[rVV10] Bi2 Ga2 Sb2 Te9 [C2/m], ultrathin sheet, thickness of 2 layers: average DOS within approximately ±0.2 eV of the Fermi level = 0.157 states/eV per atom
[LDA] Ag2 Ba1 Ga4 Pd1 [R-3m], (10-10) slab, 5.1 Å thick (remark: doubtful): average DOS within approximately ±0.2 eV of the Fermi level = 0.443 states/eV per atom
[HSE06] Fe4 Ge1, slab model of the (110) surface, thickness ~9 Å, Os replacing the outermost Fe atoms: average DOS within approximately ±0.2 eV of the Fermi level = 0.352 states/eV per atom, spin polarization around the Fermi energy = -5.23 %, largest on-site spin moment = 3.208 μ_B
[HSE06] Ga4 Sr3 [Immm], (100) slab, 6.4 Å thick: average DOS within approximately ±0.2 eV of the Fermi level = 0.510 states/eV per atom
[vdW-DF-cx] Pd4 Ti4 Zn1 [I4/mmm], (001) slab, 7.6 Å thick: average DOS within approximately ±0.2 eV of the Fermi level = 1.197 states/eV per atom
[r²SCAN] half-Heusler MnRhSb, (110) slab, 8.5 Å thick: average DOS within approximately ±0.2 eV of the Fermi level = 0.571 states/eV per atom, spin polarization around the Fermi energy = 3.97 %, largest on-site spin moment = 4.256 μ_B
[rVV10] Al2 Au2 Y1 [I4/mmm], (100) slab, 10.2 Å thick (remark: doubtful): average DOS within approximately ±0.2 eV of the Fermi level = 0.610 states/eV per atom
[mTASK] Fe3 Ta2 Zr1 [P4/mmm], (101) slab, 11.6 Å thick: average DOS within approximately ±0.2 eV of the Fermi level = 0.608 states/eV per atom, spin polarization around the Fermi energy = -9.58 %, largest on-site spin moment = 3.173 μ_B
[r²SCAN] Ni3Ti-type ZrPd3, (0001) slab, 20.7 Å thick: average DOS within approximately ±0.2 eV of the Fermi level = 0.196 states/eV per atom
[r²SCAN] Au4 Pt5 [I4/mmm], (100) slab, 8.5 Å thick: average DOS within approximately ±0.2 eV of the Fermi level = 1.097 states/eV per atom
[HSE06] Pd1 Pt2 Ti2 [P4/mbm], (100) slab, 10.9 Å thick: average DOS within approximately ±0.2 eV of the Fermi level = 0.537 states/eV per atom
[HSEsol] Hf1 N1 Ti1 [P3m1], (11-20) slab, 12.4 Å thick: average DOS within approximately ±0.2 eV of the Fermi level = 0.434 states/eV per atom
[PBEsol] Al1 Co2 Ru1 [Fm-3m], (110) slab, 4.1 Å thick: average DOS within approximately ±0.2 eV of the Fermi level = 1.177 states/eV per atom, spin polarization around the Fermi energy = -0.58 %, largest on-site spin moment = 1.119 μ_B
[r²SCAN] Co2 Ga2 Sr1 [I4/mmm], (100) slab, 6.2 Å thick: average DOS within approximately ±0.2 eV of the Fermi level = 0.440 states/eV per atom, largest on-site spin moment = 1.670 μ_B
[r2SCAN+SOC] Ga2 Pt2 Zn1 [P4/mbm], (100) slab, 13.9 Å thick: average DOS within approximately ±0.2 eV of the Fermi level = 0.363 states/eV per atom
[PBEsol] CsCl-type TiRu, (110) slab, 12.9 Å thick: average DOS within approximately ±0.2 eV of the Fermi level = 0.620 states/eV per atom
[r²SCAN] Mn1 Sb1 Ti1 [Pnma], (010) slab, 3.8 Å thick (remark: doubtful): average DOS within approximately ±0.2 eV of the Fermi level = 0.366 states/eV per atom, spin polarization around the Fermi energy = -99.85 %, largest on-site spin moment = 3.977 μ_B
[optB88-vdW] La2 Ru1 Si1 [R3m], (11-20) slab, 8.4 Å thick: average DOS within approximately ±0.2 eV of the Fermi level = 1.061 states/eV per atom
[r2SCAN+SOC] Zr5Ru [C2/m], (100) surface, 20.5 Å film: average DOS within approximately ±0.2 eV of the Fermi level = 1.163 states/eV per atom
[r²SCAN] Au3Ag [P-6m2], (11-20) surface, 5.7 Å film: average DOS within approximately ±0.2 eV of the Fermi level = 0.351 states/eV per atom
[HSE06] Ba1 Ge3 Pt1 [I4mm]: average DOS within approximately ±0.2 eV of the Fermi level = 0.314 states/eV per atom
[WC] Sc1 Se1 Zr1 [P4/nmm], (101) slab, 10.4 Å thick: average DOS within approximately ±0.2 eV of the Fermi level = 1.051 states/eV per atom
[HISS] Sc2RuZn4 [P4/nmm], (100) surface, 6.7 Å film: average DOS within approximately ±0.2 eV of the Fermi level = 0.354 states/eV per atom
[HSE06] Ag1 Al1 Ca1 Y1 [F-43m], (110) slab, 10.2 Å thick (remark: doubtful): average DOS within approximately ±0.2 eV of the Fermi level = 0.494 states/eV per atom